DFT results

With HSE, we obtain for a vacancy of Ga next to interstitial H in wurtzite GaN (P63mc) (charge -1, spin 1/2, about C1 symmetry, nucleus: Ga with 4 N at 1.92 to 1.95 Å, 1.94 Å from the atom with the most spin) (remark: the sign means little, as η is near 1) a nuclear quadrupole coupling constant (NQCC) of gallium-69 of 11.1 MHz and an EFG asymmetry (Vxx − Vyy)/Vzz of 0.90.